DFT-HSE06 gives monoclinic ZrMoWO$_8$ (space group No. 8) (ε_[010] = -0.75%, uniaxial) a computed band gap of 4.19 eV.